First-principles data

tetragonal gadolinium disilicide by r²SCAN => hyperbolic bandwidth 0.00 eV, average interband ε₂ between 800 and 2500 nm 48
CaMg₃Pd₂ [P6/mmm] by r²SCAN => hyperbolic bandwidth 0.00 eV, average interband ε₂ between 800 and 2500 nm 36